[r2SCAN + a Boltzmann size-effect model] YRu2Si2 (I4/mmm), (111) top surface, current in that plane and perpendicular to [1-10], single crystal with fully diffuse surfaces (remark: not checked against measurements; its bulk resistivity comes from a calculation that missed its lab check): square-wire resistivity at 295 K (5 nm wide) = 30.0 μΩ cm, square-wire resistivity at 295 K (10 nm wide) = 20.5 μΩ cm, square-wire resistivity at 295 K (20 nm wide) = 15.8 μΩ cm
[r2SCAN + a Boltzmann size-effect model] Mo2CoB2 (Immm), (100) top surface, current along [010], single crystal with fully diffuse surfaces (remark: not checked against measurements; its bulk resistivity comes from a calculation that missed its lab check): square-wire resistivity at 295 K (5 nm wide) = 29.8 μΩ cm, square-wire resistivity at 295 K (10 nm wide) = 22.6 μΩ cm, square-wire resistivity at 295 K (20 nm wide) = 19.0 μΩ cm
[r2SCAN + a Boltzmann size-effect model] L12 Ir3Zr (Pm-3m), (001) surface orientation, in-plane transport direction orthogonal to [100], no grain boundaries, purely diffuse surface scattering (remark: not checked against measurements; its bulk resistivity comes from a calculation that missed its lab check): square-wire resistivity at 295 K (5 nm wide) = 26.6 μΩ cm, square-wire resistivity at 295 K (10 nm wide) = 17.9 μΩ cm, square-wire resistivity at 295 K (20 nm wide) = 13.4 μΩ cm
[r2SCAN + spin-orbit coupling + a Boltzmann size-effect model] Ni4YSi (Cmmm), orientation-averaged, single crystal, fully diffuse surfaces, a < b (remark: not checked against measurements; its bulk resistivity comes from a calculation that missed its lab check): square-wire resistivity at 295 K (5 nm wide) = 39.1 μΩ cm, square-wire resistivity at 295 K (10 nm wide) = 27.1 μΩ cm, square-wire resistivity at 295 K (20 nm wide) = 21.1 μΩ cm, square-wire resistivity at 295 K (50 nm wide) = 17.6 μΩ cm
[r2SCAN + a Boltzmann size-effect model] D023 ZrAl3, top surface (110), transport along [1-10], monocrystalline, completely diffuse boundary scattering, D0_23 ordering (remark: not checked against measurements; its bulk resistivity comes from a calculation that missed its lab check): square-wire resistivity at 295 K (5 nm wide) = 28.9 μΩ cm, square-wire resistivity at 295 K (10 nm wide) = 19.8 μΩ cm, square-wire resistivity at 295 K (20 nm wide) = 14.5 μΩ cm
[r2SCAN + a Boltzmann size-effect model] CaZn5 (P6/mmm), averaged over orientations, single crystal with fully diffuse surfaces (remark: not checked against measurements; its bulk resistivity comes from a calculation that missed its lab check): square-wire resistivity at 295 K (5 nm wide) = 37.7 μΩ cm, square-wire resistivity at 295 K (10 nm wide) = 24.8 μΩ cm, square-wire resistivity at 295 K (20 nm wide) = 18.4 μΩ cm, square-wire resistivity at 295 K (50 nm wide) = 14.7 μΩ cm
[r2SCAN + a Boltzmann size-effect model] Ni2CaSi2 (I4/mmm), single-crystalline, specularity parameter p = 0, average over crystal orientations (remark: not checked against measurements; its bulk resistivity comes from a calculation that missed its lab check): square-wire resistivity at 295 K (5 nm wide) = 31.9 μΩ cm, square-wire resistivity at 295 K (10 nm wide) = 22.2 μΩ cm, square-wire resistivity at 295 K (20 nm wide) = 17.4 μΩ cm, square-wire resistivity at 295 K (50 nm wide) = 14.7 μΩ cm
[r2SCAN + a Boltzmann size-effect model] MoAl5 (R-3c), monocrystalline with (10-10) top facet, current flow along [-12-10], zero surface specularity (remark: not checked against measurements; its bulk resistivity comes from a calculation that missed its lab check): square-wire resistivity at 295 K (5 nm wide) = 69.2 μΩ cm, square-wire resistivity at 295 K (10 nm wide) = 44.8 μΩ cm, square-wire resistivity at 295 K (20 nm wide) = 32.3 μΩ cm